Computed values

Within HSE06 with r2SCAN's spin-orbit shift, a bilayer with PtS<sub>2</sub> on top of InSe is found to have a theoretical band gap of InSe of 2.388 eV and a theoretical band gap of PtS<sub>2</sub> of 2.621 eV.